Relaxed structures from a DFT study of a Ge vacancy near the interface of SiO2 on Si0.75Ge0.25(110) strained to Si

They can include metastable forms and reference structures, such as a clean host or a free molecule. Learned potentials proposed many of the starting structures, and made any amorphous part.

A periodic cell (Ge23H6O73Si128, net moment 2 μB), relaxed in r2SCAN:
230
Lattice="10.8886 0 0 0 11.5491 0 -0.1192 0.8476 31.2664" pbc="T T T"
Si 1.525 4.089 0.544
Si 1.514 0.312 0.633
Si 7.96 2.145 0.641
Si 7.99 6.07 0.649
Si 2.881 6.029 0.685
Si 1.478 7.89 0.666
Si 2.746 9.869 0.722
Si 2.917 2.196 0.78
Si 8.095 9.925 0.815
Si 6.651 0.203 0.854
Si 6.712 4.122 0.851
Si 6.734 8.024 0.861
Si 0.036 0.285 2.528
Si 9.521 2.186 2.468
Si 0.04 4.11 2.454
Si 9.513 6.011 2.498
Ge 0.033 7.938 2.588
Si 9.557 9.915 2.636
Si 4.051 6.036 2.718
Si 4.011 9.887 2.712
Si 5.366 0.233 2.785
Si 4.07 2.169 2.793
Ge 5.426 4.111 2.821
Ge 5.421 7.978 2.817
Si 8.175 2.178 4.471
Si 1.316 4.144 4.477
Si 8.223 6.025 4.545
Si 1.279 0.247 4.567
Si 6.79 0.281 4.628
Si 2.697 6.033 4.613
Si 1.316 7.923 4.627
Ge 8.194 9.893 4.617
Ge 2.645 2.188 4.656
Si 6.873 4.116 4.677
Si 6.849 7.926 4.7
Ge 2.688 9.863 4.67
Si 10.859 0.232 6.512
Ge 9.477 2.162 6.484
Ge 0 4.14 6.462
Si 4.107 6.033 6.524
Si 9.503 6.062 6.549
Si 5.451 0.246 6.572
Ge 4.079 2.225 6.627
Si 5.511 4.148 6.588
Si 5.53 7.908 6.648
Si -0.022 7.957 6.557
Si 4.135 9.854 6.607
Si 9.524 9.874 6.591
Si 6.779 0.231 8.491
Ge 1.345 0.27 8.472
Si 8.109 2.147 8.458
Si 1.274 4.15 8.486
Si 6.83 4.104 8.533
Ge 2.715 6.051 8.475
Si 1.326 7.991 8.485
Si 2.741 9.865 8.509
Si 8.154 9.867 8.509
Si 2.663 2.242 8.552
Si 6.889 7.894 8.623
Ge 8.403 5.919 8.716
Si 10.644 4.277 10.292
Si -0.036 0.301 10.432
Si 9.466 2.239 10.373
Si 4.074 6.084 10.428
Si 0.006 8.042 10.427
Si 9.503 9.921 10.422
Ge 5.387 11.817 10.442
Si 3.989 2.218 10.463
Ge 5.414 4.119 10.456
Si 5.448 7.973 10.483
Si 4.038 9.858 10.468
Si 1.18 4.203 12.243
Ge 8.205 6.037 12.247
Si 8.114 2.2 12.307
Si 2.596 2.257 12.342
Ge 2.649 6.084 12.333
Si 1.331 11.834 12.349
Si 6.789 4.121 12.398
Si 1.286 8.04 12.394
Si 6.769 7.967 12.42
Si 2.698 9.917 12.407
Ge 8.141 9.904 12.382
Si 6.758 11.846 12.394
Ge 9.506 2.235 14.235
Si 4.002 2.219 14.258
Si 5.41 4.093 14.31
Si -0.014 4.177 14.264
Ge 4.077 6.08 14.314
Si 9.509 6.082 14.251
Si -0.045 7.994 14.34
Ge 0.001 11.796 14.339
Si 5.378 11.86 14.296
Si 5.426 8.035 14.373
Si 4.026 9.931 14.373
Si 9.47 9.882 14.366
Si 1.439 4.116 16.124
Si 2.761 2.187 16.24
Si 6.724 4.107 16.247
Ge 8.062 6.07 16.158
Si 8.051 9.93 16.244
Si 6.725 11.854 16.232
Ge 8.187 2.209 16.256
Si 2.714 6.049 16.255
Ge 1.29 7.986 16.349
Si 1.345 11.86 16.323
Si 6.676 8.031 16.378
Si 2.704 9.931 16.363
Si 0.176 4.207 18.046
Si 9.504 5.952 18.024
Si 4.096 2.196 18.194
Si 9.654 2.339 18.167
Si 5.431 4.12 18.221
Si 4.021 6 18.197
Si 10.644 7.99 18.231
Si 9.389 9.989 18.153
Si 5.436 11.812 18.201
Si -0.044 11.823 18.251
Si 5.279 7.954 18.363
Si 3.991 9.984 18.372
O 8.575 5.516 19.323
H 3.167 2.192 19.364
O 8.622 2.765 19.385
O 1.04 4.348 19.462
O 8.513 10.12 19.55
O 6.423 11.75 19.523
O 6.371 4.11 19.584
O 3.099 5.994 19.562
O 0.839 11.592 19.624
O 6.088 7.682 19.797
O 3.114 10.283 19.751
Si 7.951 4.143 19.922
Si 1.899 5.343 20.418
Si 0.26 7.932 20.515
Si 7.413 10.878 20.454
Si 1.76 10.655 20.577
O 0.99 6.552 20.99
O 1.064 9.258 20.992
H 9.826 7.966 21.168
Si 6.105 8.204 21.324
O 6.638 9.732 21.297
O 8.259 4.166 21.483
O 8.078 11.909 21.505
O 2.486 4.514 21.665
O 4.627 8.233 22.003
O 1.961 11.467 21.95
O 6.988 7.232 22.297
O 3.104 2.108 22.586
O 4.948 4 22.568
Si 3.353 3.699 22.731
Si 8.725 4.62 22.94
Si 7.701 0.85 23
O 6.616 2.038 22.995
O 9.191 6.179 23.017
Si 2.09 0.985 23.156
O 9.964 3.728 23.438
Si 8.105 7.294 23.49
O 0.715 1.702 23.627
Si 6.084 3.436 23.593
Si 4.451 8.35 23.611
O 8.421 8.889 23.656
O 9.039 1.282 23.77
O 7.368 4.399 23.821
O 7.012 11.184 23.781
O 3.207 9.287 23.989
Si 10.216 2.302 24.169
O 4.134 6.873 24.219
O 2.933 4.066 24.264
O 5.825 8.94 24.252
Si 7.232 9.733 24.411
O 2.685 11.784 24.468
H 0.368 9.22 24.872
O 0.791 10.081 24.851
O 5.341 3.282 25.035
Si 2.39 10.273 24.983
O 7.839 6.871 25.055
Si 3.894 3.806 25.553
O 10.136 2.549 25.776
Si 3.621 6.706 25.751
O 2.017 6.972 25.846
O 7.608 9.946 25.969
O 10.306 7.176 26.128
O 9.09 4.898 26.335
O 4.004 5.237 26.313
Si 8.826 6.494 26.288
H 6.689 0.726 26.513
O 3.263 2.687 26.516
O 2.879 10.028 26.516
O 4.382 7.847 26.594
Si 0.823 7.043 26.931
Si 9.48 3.451 26.95
Si 6.785 10.902 27.006
O 5.324 10.279 27.191
Si 4.086 9.278 27.292
O 8.147 2.809 27.623
O 8.158 7.049 27.647
O 1.391 1.309 27.805
Si 2.667 2.283 27.949
O 0.897 5.76 27.883
O 1.037 8.307 27.902
O 10.496 3.588 28.208
O 7.498 10.875 28.458
O 9.884 12.031 28.565
O 2.196 3.632 28.722
O 9.707 9.427 28.718
O 3.766 1.491 28.841
Si 0.812 4.465 28.822
O 7.41 4.959 28.937
O 3.878 8.894 28.857
Si 7.478 3.359 28.995
Si 7.451 6.558 29.007
Si 0.558 12.125 28.976
O 5.953 2.849 29.083
O 5.944 7.153 29.095
Si 0.381 9.183 29.072
O 1.134 10.617 29.144
Si 8.954 10.811 29.104
Si 4.824 2.065 29.92
Si 4.784 7.993 29.86
O 8.332 2.907 30.311
O 8.342 6.985 30.308
O 0.681 1.33 30.408
O 0.569 4.869 30.371
O 0.498 8.511 30.535
O 3.797 6.979 30.655
O 8.886 10.896 30.712
O 5.542 0.903 30.784
O 4.018 3.046 30.923
O 5.527 8.995 30.887
H 3.577 10.734 30.854
H 5.615 5.016 31.003

A periodic cell (Ge23H6O73Si128, charge -2, net moment 2 μB), relaxed in r2SCAN:
230
Lattice="10.8886 0 0 0 11.5491 0 -0.1192 0.8476 31.2664" pbc="T T T"
Si 1.497 0.314 0.648
Si 1.51 4.089 0.566
Si 7.984 6.071 0.639
Si 7.942 2.153 0.652
Si 2.865 6.03 0.701
Si 1.464 7.893 0.68
Si 2.732 9.873 0.735
Si 2.903 2.196 0.794
Si 8.078 9.925 0.828
Si 6.637 0.207 0.866
Si 6.694 4.129 0.855
Si 6.718 8.022 0.863
Si 0.011 0.288 2.532
Si 9.499 2.188 2.478
Si 0.022 4.11 2.469
Si 9.495 6.012 2.471
Ge 0.018 7.937 2.596
Si 9.539 9.912 2.646
Si 4.035 6.038 2.731
Si 3.995 9.891 2.724
Si 5.355 0.235 2.797
Si 4.051 2.17 2.806
Ge 5.411 4.111 2.83
Ge 5.405 7.984 2.818
Si 8.16 2.179 4.493
Si 1.291 4.145 4.505
Si 8.218 6.028 4.513
Si 1.252 0.252 4.572
Si 6.779 0.273 4.645
Si 2.676 6.034 4.626
Si 1.298 7.926 4.645
Ge 8.185 9.887 4.634
Ge 2.622 2.188 4.669
Si 6.861 4.123 4.681
Si 6.831 7.921 4.702
Ge 2.659 9.875 4.674
Si 10.85 0.229 6.531
Ge 9.475 2.164 6.504
Ge -0.025 4.161 6.495
Si 4.09 6.032 6.533
Si 9.441 6.065 6.523
Si 5.438 0.234 6.59
Ge 4.082 2.214 6.624
Si 5.496 4.144 6.598
Si 5.49 7.928 6.643
Si 10.844 7.934 6.575
Si 4.093 9.848 6.616
Si 9.518 9.866 6.612
Si 6.795 0.242 8.501
Ge 1.351 0.258 8.492
Si 8.105 2.183 8.48
Si 1.283 4.121 8.514
Si 6.852 4.165 8.506
Ge 2.7 6.041 8.49
Si 1.259 7.947 8.549
Si 2.699 9.823 8.535
Si 8.137 9.858 8.524
Si 2.677 2.237 8.553
Si 6.867 7.875 8.578
Ge 8.442 5.982 8.721
Si 10.703 4.274 10.349
Si 9.504 2.238 10.38
Si 4.09 6.086 10.431
Si 9.518 9.869 10.431
Ge 5.386 11.816 10.445
Si 10.833 11.824 10.44
Si 4.021 2.233 10.466
Ge 5.46 4.14 10.456
Si 10.756 7.87 10.49
Si 5.473 7.971 10.486
Si 4.048 9.838 10.472
Ge 8.422 6.137 12.073
Si 8.122 2.243 12.293
Si 1.233 4.153 12.264
Ge 2.656 6.074 12.337
Si 1.351 11.824 12.341
Si 2.641 2.241 12.364
Si 6.893 4.237 12.37
Si 6.815 7.93 12.429
Si 1.27 8.02 12.388
Si 2.692 9.894 12.405
Ge 8.134 9.911 12.381
Si 6.78 11.871 12.39
Ge 9.526 2.248 14.22
Si 9.481 6.093 14.237
Si 4.061 2.226 14.259
Si 5.466 4.114 14.264
Si -0.006 4.202 14.263
Ge 4.104 6.085 14.307
Ge 0.013 11.802 14.33
Si 5.405 11.857 14.297
Si -0.04 7.98 14.352
Si 5.446 8.045 14.357
Si 4.042 9.931 14.364
Si 9.487 9.881 14.357
Si 1.451 4.122 16.119
Si 2.786 2.2 16.226
Ge 8.203 2.216 16.243
Si 6.741 4.117 16.231
Si 2.732 6.053 16.246
Ge 8.084 6.077 16.174
Si 8.075 9.928 16.244
Si 6.751 11.851 16.233
Ge 1.312 7.996 16.345
Si 1.364 11.873 16.313
Si 6.688 8.034 16.371
Si 2.721 9.943 16.357
Si 0.189 4.213 18.038
Si 9.514 5.955 18.035
Si 4.114 2.201 18.184
Si 9.669 2.342 18.152
Si 5.451 4.125 18.199
Si 4.036 6.001 18.184
Si 10.664 7.99 18.228
Si 9.411 9.991 18.15
Si -0.027 11.831 18.237
Si 5.454 11.816 18.193
Si 5.287 7.961 18.344
Si 4.004 9.992 18.362
H 3.195 2.195 19.365
O 8.651 2.762 19.393
O 8.629 5.517 19.375
O 1.04 4.353 19.473
O 6.43 11.753 19.534
O 6.397 4.121 19.568
O 3.124 5.983 19.565
O 8.536 10.127 19.559
O 0.848 11.605 19.627
O 6.095 7.687 19.792
O 3.13 10.29 19.755
Si 7.972 4.138 19.917
Si 1.91 5.35 20.408
Si 7.426 10.878 20.447
Si 0.277 7.938 20.503
Si 1.77 10.661 20.564
O 1.02 6.566 20.997
O 1.075 9.267 20.997
H 9.854 7.966 21.183
Si 6.11 8.209 21.31
O 6.655 9.733 21.305
O 8.235 4.133 21.495
O 8.082 11.905 21.517
O 2.487 4.521 21.669
O 4.634 8.24 22.002
O 1.966 11.466 21.952
O 6.982 7.231 22.296
O 3.099 2.113 22.597
O 4.948 3.997 22.577
Si 3.349 3.705 22.729
Si 8.717 4.605 22.936
Si 7.696 0.842 23.004
O 6.599 2.021 23.013
O 9.183 6.165 23.012
Si 2.085 0.983 23.152
O 9.963 3.724 23.444
Si 8.102 7.285 23.479
O 0.706 1.692 23.634
Si 6.08 3.428 23.601
Si 4.453 8.348 23.605
O 8.423 8.878 23.661
O 9.025 1.284 23.785
O 7.369 4.382 23.835
O 7.014 11.174 23.79
O 3.212 9.29 23.989
Si 10.21 2.299 24.175
O 4.121 6.873 24.214
O 2.928 4.072 24.264
O 5.825 8.931 24.259
Si 7.234 9.721 24.413
O 2.681 11.787 24.47
H 0.385 9.203 24.83
O 0.793 10.071 24.847
O 5.334 3.282 25.043
O 7.829 6.859 25.044
Si 2.392 10.274 24.98
Si 3.885 3.807 25.555
Si 3.605 6.707 25.746
O 10.132 2.549 25.783
O 2.001 6.97 25.843
O 7.606 9.932 25.973
O 10.29 7.168 26.125
O 9.076 4.892 26.336
O 3.993 5.241 26.311
Si 8.808 6.487 26.284
O 3.251 2.688 26.514
O 2.879 10.035 26.513
H 6.676 12.258 26.497
O 4.367 7.849 26.584
Si 0.807 7.043 26.932
Si 9.469 3.447 26.959
Si 6.782 10.891 27.006
O 5.324 10.265 27.2
Si 4.076 9.274 27.297
O 8.136 2.802 27.626
O 8.127 7.05 27.631
O 1.379 1.314 27.802
O 0.882 5.762 27.885
O 1.019 8.313 27.892
Si 2.656 2.285 27.952
O 10.486 3.593 28.211
O 7.496 10.883 28.453
O 9.877 12.033 28.567
O 2.186 3.64 28.71
O 9.698 9.433 28.718
O 3.755 1.491 28.837
Si 0.802 4.469 28.833
O 7.386 4.955 28.903
O 3.856 8.885 28.853
Si 7.458 3.357 28.998
Si 7.419 6.554 28.995
Si 0.552 12.129 28.981
O 5.933 2.845 29.074
O 5.908 7.142 29.073
Si 0.373 9.187 29.074
O 1.129 10.62 29.127
Si 8.947 10.815 29.115
Si 4.809 2.066 29.927
Si 4.765 7.986 29.865
O 8.312 2.916 30.31
O 8.313 6.987 30.283
O 0.679 1.333 30.405
O 0.562 4.87 30.375
O 0.497 8.514 30.531
O 3.776 6.979 30.657
O 8.871 10.899 30.716
O 5.532 0.906 30.783
O 3.992 3.048 30.915
O 5.527 8.992 30.866
H 3.552 10.74 30.856
H 5.611 5.016 30.992

A periodic cell (Ge23H6O73Si128, charge -4), relaxed in r2SCAN:
230
Lattice="10.8886 0 0 0 11.5491 0 -0.1192 0.8476 31.2664" pbc="T T T"
Si 1.513 4.105 0.597
Si 1.503 0.331 0.676
Si 7.949 2.176 0.676
Si 2.872 6.045 0.722
Si 8.007 6.087 0.67
Si 1.469 7.905 0.707
Si 2.908 2.215 0.823
Si 2.739 9.888 0.76
Si 6.643 0.229 0.887
Si 6.704 4.154 0.882
Si 6.729 8.032 0.889
Si 8.081 9.941 0.856
Si 0.01 0.311 2.549
Si 9.506 2.215 2.497
Si 0.025 4.141 2.5
Si 9.481 6.03 2.532
Ge 0.02 7.945 2.617
Si 4.041 6.052 2.75
Si 4.003 9.907 2.748
Si 9.547 9.928 2.665
Si 5.357 0.258 2.814
Si 4.055 2.199 2.834
Ge 5.418 7.996 2.844
Ge 5.431 4.135 2.868
Si 8.169 2.213 4.516
Si 1.256 0.281 4.587
Si 1.271 4.178 4.554
Si 2.68 6.05 4.649
Si 6.803 0.297 4.65
Ge 2.622 2.224 4.705
Si 6.885 4.168 4.724
Si 8.281 6.054 4.651
Si 1.289 7.937 4.677
Si 6.842 7.92 4.736
Ge 2.65 9.894 4.691
Ge 8.188 9.894 4.652
Si 10.829 0.246 6.534
Ge 9.478 2.201 6.537
Ge 10.792 4.256 6.532
Si 4.134 6.045 6.533
Si 5.464 0.26 6.594
Ge 4.143 2.257 6.629
Si 10.792 7.891 6.581
Si 4.13 9.866 6.6
Si 9.522 9.864 6.635
Si 5.579 4.183 6.687
Si 5.517 7.953 6.69
Si 9.255 6.103 6.845
Ge 1.361 0.272 8.472
Si 6.852 0.27 8.488
Si 2.701 2.239 8.528
Si 8.045 2.296 8.475
Si 1.314 4.114 8.484
Si 7.067 4.477 8.52
Ge 2.714 6.053 8.471
Si 7.007 7.661 8.538
Si 1.313 7.995 8.48
Si 8.076 9.801 8.503
Si 2.734 9.86 8.502
Ge 9.196 6.056 9.826
Si 9.5 2.218 10.343
Ge 5.485 4.129 10.344
Si 4.04 2.229 10.442
Si 10.777 4.2 10.36
Si 4.118 6.083 10.405
Si 10.805 7.888 10.383
Si 5.491 7.979 10.369
Si 9.533 9.861 10.361
Ge 5.399 11.812 10.406
Si 10.823 11.818 10.415
Si 4.062 9.833 10.45
Ge 8.191 6.05 12.175
Si 2.667 2.204 12.347
Si 8.123 2.21 12.267
Si 1.282 4.11 12.269
Ge 2.663 6.064 12.295
Si 1.275 8.012 12.326
Ge 8.155 9.879 12.329
Si 1.346 11.809 12.317
Si 6.782 4.127 12.354
Si 6.748 7.956 12.37
Si 2.69 9.887 12.376
Si 6.786 11.835 12.36
Ge 9.517 2.222 14.202
Si 0.003 4.164 14.239
Si 9.501 6.064 14.189
Si 4.053 2.174 14.259
Si 5.427 4.074 14.277
Ge 4.091 6.067 14.281
Si -0.038 7.969 14.291
Si 5.429 8.031 14.338
Si 4.031 9.918 14.342
Si 9.477 9.858 14.327
Ge 0.006 11.778 14.305
Si 5.42 11.826 14.282
Si 1.448 4.102 16.11
Ge 8.087 6.057 16.129
Si 2.771 2.167 16.219
Ge 8.199 2.196 16.231
Si 6.737 4.097 16.221
Si 2.731 6.034 16.229
Si 8.078 9.904 16.228
Si 6.753 11.826 16.225
Ge 1.3 7.97 16.306
Si 6.684 8.015 16.349
Si 2.71 9.921 16.338
Si 1.345 11.846 16.299
Si 0.183 4.194 18.024
Si 9.507 5.937 18.004
Si 9.66 2.325 18.137
Si 9.405 9.972 18.136
Si 4.113 2.184 18.17
Si 5.45 4.109 18.188
Si 4.031 5.983 18.169
Si 10.659 7.971 18.205
Si -0.036 11.814 18.223
Si 5.449 11.795 18.177
Si 5.284 7.943 18.327
Si 3.992 9.974 18.344
O 8.61 5.502 19.344
H 3.214 2.182 19.369
O 8.648 2.745 19.391
O 1.024 4.34 19.473
O 6.41 11.73 19.537
O 6.384 4.099 19.574
O 3.124 5.961 19.562
O 8.53 10.11 19.555
O 0.837 11.597 19.623
O 6.084 7.673 19.791
O 3.123 10.277 19.75
Si 7.965 4.124 19.897
Si 1.901 5.34 20.394
Si 7.419 10.861 20.436
Si 0.268 7.925 20.476
Si 1.759 10.648 20.549
O 1.016 6.56 20.988
O 1.061 9.256 20.986
H 9.85 7.951 21.169
Si 6.106 8.196 21.303
O 6.657 9.717 21.309
O 8.241 4.132 21.478
O 8.074 11.891 21.511
O 2.469 4.517 21.67
O 1.951 11.454 21.945
O 4.632 8.232 22.005
O 6.975 7.219 22.298
O 3.078 2.105 22.593
O 4.932 3.985 22.568
Si 3.333 3.697 22.724
Si 8.71 4.6 22.921
Si 7.686 0.833 22.993
O 6.59 2.014 23.004
O 9.18 6.157 23.007
Si 2.066 0.971 23.143
O 9.949 3.715 23.44
Si 8.1 7.278 23.476
O 0.688 1.681 23.634
Si 6.069 3.422 23.588
Si 4.453 8.343 23.607
O 8.421 8.872 23.65
O 9.011 1.278 23.783
O 7.357 4.379 23.816
O 7.003 11.167 23.783
O 3.218 9.292 23.991
Si 10.194 2.294 24.179
O 4.112 6.871 24.217
O 2.922 4.064 24.262
O 5.827 8.92 24.262
Si 7.234 9.715 24.407
O 2.668 11.782 24.462
H 0.378 9.202 24.937
O 0.796 10.062 24.851
O 5.328 3.279 25.033
O 7.835 6.857 25.043
Si 2.394 10.271 24.985
Si 3.879 3.801 25.554
O 10.114 2.549 25.784
Si 3.6 6.706 25.752
O 1.997 6.967 25.852
O 7.625 9.931 25.959
O 10.29 7.178 26.129
O 9.083 4.897 26.336
O 3.992 5.237 26.305
Si 8.808 6.492 26.295
O 3.252 2.682 26.512
O 2.888 10.036 26.513
H 6.703 12.255 26.486
O 4.365 7.849 26.583
Si 0.803 7.049 26.948
Si 9.465 3.452 26.972
Si 6.802 10.889 26.999
O 5.338 10.266 27.159
Si 4.09 9.278 27.3
O 8.133 2.813 27.636
O 8.125 7.062 27.633
O 1.382 1.325 27.808
O 0.869 5.77 27.896
O 1.022 8.326 27.891
Si 2.661 2.292 27.962
O 10.495 3.597 28.21
O 7.51 10.877 28.442
O 9.884 12.04 28.575
O 2.193 3.66 28.692
O 9.711 9.444 28.722
O 3.766 1.505 28.839
Si 0.804 4.475 28.851
O 7.39 4.971 28.883
O 3.88 8.906 28.854
Si 7.453 3.374 29.014
Si 7.42 6.569 29.011
Si 0.56 12.14 28.997
O 5.925 2.869 29.071
O 5.906 7.154 29.065
Si 0.384 9.197 29.089
O 1.139 10.63 29.115
Si 8.954 10.822 29.131
Si 4.811 2.086 29.944
Si 4.777 8 29.883
O 8.309 2.936 30.317
O 8.313 7.002 30.287
O 0.697 1.346 30.411
O 0.57 4.872 30.387
O 0.516 8.524 30.535
O 3.772 7.001 30.656
O 8.862 10.909 30.722
O 5.549 0.929 30.785
O 3.981 3.065 30.914
O 5.552 9.004 30.867
H 3.543 10.758 30.865
H 5.631 5.038 31.007

A periodic cell (Ge23H6O73Si128, charge -4), relaxed in r2SCAN:
230
Lattice="10.8886 0 0 0 11.5491 0 -0.1192 0.8476 31.2664" pbc="T T T"
Si 1.511 4.106 0.588
Si 1.501 0.333 0.665
Si 7.948 2.177 0.669
Si 2.869 6.047 0.716
Si 8 6.089 0.652
Si 1.468 7.909 0.694
Si 2.907 2.215 0.814
Si 2.737 9.891 0.751
Si 8.08 9.943 0.845
Si 6.641 0.23 0.883
Si 6.702 4.154 0.873
Si 6.726 8.036 0.876
Si 0.009 0.312 2.54
Si 9.504 2.215 2.489
Si 0.027 4.137 2.494
Si 9.493 6.034 2.493
Ge 0.023 7.955 2.607
Si 4.035 6.056 2.746
Si 3.999 9.914 2.74
Si 9.545 9.931 2.656
Si 5.36 0.26 2.813
Si 4.053 2.195 2.827
Ge 5.411 8.002 2.83
Ge 5.421 4.135 2.853
Si 8.173 2.205 4.51
Si 1.282 4.171 4.545
Si 1.244 0.281 4.584
Si 2.678 6.055 4.646
Si 8.239 6.053 4.56
Ge 8.192 9.906 4.647
Si 6.797 0.299 4.655
Ge 2.623 2.213 4.695
Si 6.875 4.149 4.707
Si 1.299 7.95 4.663
Si 6.837 7.94 4.718
Ge 2.651 9.907 4.684
Ge 9.479 2.191 6.534
Si 10.848 0.249 6.55
Si 5.465 0.261 6.6
Ge 4.099 2.232 6.646
Ge -0.022 4.19 6.558
Si 5.509 4.167 6.626
Si 4.093 6.05 6.554
Si 9.439 6.097 6.597
Si 5.466 7.967 6.639
Si 10.861 7.956 6.604
Si 4.098 9.89 6.614
Si 9.523 9.88 6.63
Ge 1.353 0.273 8.512
Si 6.827 0.268 8.515
Si 8.127 2.221 8.525
Si 6.869 4.205 8.536
Ge 2.683 6.055 8.498
Si 2.709 9.847 8.525
Si 2.668 2.261 8.56
Si 1.265 4.13 8.601
Si 6.838 7.913 8.563
Si 1.273 7.989 8.583
Si 8.15 9.873 8.55
Ge 8.425 6.066 8.814
Si 9.574 2.288 10.399
Si 10.633 4.433 10.413
Si 4.085 6.084 10.434
Si 10.677 7.675 10.425
Si 9.604 9.793 10.417
Ge 5.396 11.814 10.447
Si 10.798 11.815 10.444
Si 4.019 2.22 10.47
Ge 5.447 4.13 10.467
Si 5.457 7.979 10.485
Si 4.046 9.845 10.473
Ge 8.389 6.049 11.965
Si 1.247 4.112 12.237
Si 8.126 2.225 12.272
Ge 2.634 6.065 12.329
Si 1.241 8.017 12.296
Ge 8.155 9.864 12.337
Si 1.352 11.807 12.326
Si 2.65 2.22 12.377
Si 6.861 4.197 12.397
Si 6.823 7.885 12.415
Si 2.679 9.872 12.402
Si 6.81 11.836 12.381
Si 9.475 6.065 14.149
Ge 9.527 2.233 14.205
Si 0.005 4.183 14.235
Si 4.065 2.178 14.269
Si 5.44 4.077 14.273
Ge 4.101 6.069 14.288
Si -0.04 7.953 14.286
Si 5.444 8.03 14.337
Si 9.486 9.851 14.331
Ge 0.006 11.779 14.313
Si 5.425 11.824 14.291
Si 4.043 9.912 14.352
Si 1.449 4.102 16.107
Ge 8.1 6.059 16.12
Si 2.773 2.167 16.223
Ge 8.206 2.199 16.234
Si 6.745 4.102 16.22
Si 2.731 6.035 16.231
Si 8.085 9.903 16.232
Si 6.763 11.826 16.23
Ge 1.302 7.973 16.302
Si 2.712 9.922 16.343
Si 1.348 11.847 16.307
Si 6.692 8.012 16.35
Si 0.188 4.195 18.023
Si 9.511 5.936 18.001
Si 9.665 2.325 18.141
Si 9.411 9.97 18.14
Si 4.116 2.185 18.171
Si 5.455 4.109 18.182
Si 4.035 5.984 18.167
Si 10.667 7.97 18.204
Si -0.034 11.815 18.229
Si 5.451 11.796 18.179
Si 5.287 7.945 18.321
Si 3.995 9.974 18.345
O 8.619 5.504 19.349
H 3.22 2.183 19.373
O 8.656 2.747 19.4
O 1.027 4.343 19.475
O 6.412 11.732 19.544
O 6.389 4.101 19.57
O 3.135 5.958 19.567
O 8.53 10.104 19.558
O 0.841 11.601 19.631
O 6.09 7.675 19.788
O 3.128 10.273 19.756
Si 7.968 4.127 19.894
Si 1.906 5.341 20.392
Si 7.422 10.859 20.435
Si 0.274 7.925 20.474
Si 1.763 10.646 20.549
O 1.028 6.563 20.993
O 1.061 9.258 20.993
H 9.857 7.946 21.172
Si 6.109 8.198 21.297
O 6.66 9.718 21.317
O 8.23 4.137 21.481
O 8.079 11.887 21.514
O 2.471 4.516 21.671
O 4.635 8.231 22.003
O 1.958 11.449 21.952
O 6.975 7.22 22.297
O 3.086 2.105 22.599
O 4.938 3.987 22.572
Si 3.337 3.698 22.721
Si 8.711 4.6 22.919
Si 7.689 0.832 22.992
O 6.593 2.013 23.008
O 9.183 6.157 23.013
Si 2.072 0.97 23.143
O 9.953 3.715 23.436
Si 8.101 7.278 23.471
O 0.694 1.68 23.636
Si 6.075 3.421 23.589
Si 4.457 8.342 23.602
O 8.424 8.871 23.654
O 9.013 1.277 23.786
O 7.364 4.375 23.823
O 7.006 11.169 23.789
O 3.219 9.287 23.99
Si 10.198 2.293 24.173
O 4.118 6.87 24.216
O 2.926 4.066 24.261
O 5.826 8.921 24.265
Si 7.234 9.715 24.405
O 2.671 11.783 24.467
H 0.402 9.179 24.812
O 0.797 10.052 24.854
O 5.333 3.28 25.036
O 7.827 6.858 25.039
Si 2.396 10.27 24.98
Si 3.884 3.803 25.55
Si 3.601 6.704 25.748
O 10.119 2.55 25.781
O 1.997 6.965 25.846
O 7.619 9.93 25.962
O 10.287 7.172 26.122
O 9.077 4.896 26.335
O 3.992 5.237 26.306
Si 8.804 6.491 26.284
O 3.256 2.684 26.511
O 2.889 10.039 26.511
H 6.687 12.254 26.482
O 4.361 7.846 26.586
Si 0.801 7.051 26.936
Si 9.466 3.452 26.963
Si 6.795 10.889 26.997
O 5.336 10.26 27.176
Si 4.085 9.276 27.297
O 8.134 2.81 27.632
O 8.122 7.061 27.625
O 1.381 1.328 27.802
O 0.869 5.776 27.894
O 1.018 8.329 27.881
Si 2.661 2.296 27.956
O 10.492 3.601 28.206
O 7.507 10.888 28.44
O 9.883 12.045 28.569
O 2.19 3.661 28.692
O 9.706 9.448 28.719
O 3.761 1.507 28.84
Si 0.802 4.479 28.843
O 7.388 4.969 28.885
O 3.868 8.901 28.853
Si 7.454 3.372 29.006
Si 7.417 6.568 28.999
Si 0.558 12.143 28.988
O 5.926 2.867 29.069
O 5.903 7.151 29.062
Si 0.381 9.2 29.077
O 1.137 10.633 29.112
Si 8.952 10.827 29.123
Si 4.809 2.088 29.939
Si 4.771 7.998 29.875
O 8.309 2.935 30.313
O 8.31 7.004 30.277
O 0.693 1.348 30.405
O 0.568 4.874 30.382
O 0.515 8.525 30.525
O 3.775 6.996 30.657
O 8.862 10.916 30.716
O 5.542 0.932 30.786
O 3.983 3.07 30.912
O 5.546 9.004 30.86
H 3.544 10.76 30.858
H 5.626 5.037 31.001
